First-principles data

Formula, Symmetry, Case, Functional, Remark, "EFS(NH3 dissociation, adjacent fragments, r²SCAN) [eV]"
Sc4As3S, Cmmm, (010) surface, r²SCAN, "on the Sc2AsS side of (010), N next to Sc, H to As and Sc", 0.63
Sc4As3Se, Cmmm, (010) facet, r²SCAN, "on the ScAs side of (010), N next to Sc, H to As", 0.64
Ba7In3O2, Cmmm, (010) surface, r²SCAN, "on the Ba2O side of (010), N next to Ba, H to O", -0.29
ZrTaC2, R-3m, (10-14) facet, r²SCAN, "on (10−14), N next to Zr, H to C", -0.31
PrTiN2, R-3m, (10-14) facet, r²SCAN, "on (10−14), N next to Pr, H to N", -1.71
Ti2NbAl, Cmcm, (001) surface, r²SCAN, "on (001), N next to Ti, H to Al, Nb and Ti", -2.13
ErCoSi, Pnma, (101) surface, r²SCAN, "on (101), N next to Er, H to Co", -1.88
Rb2MnTe2, Ibam, (010) facet, r²SCAN, "on (010), N next to Rb, H to Te", 2.25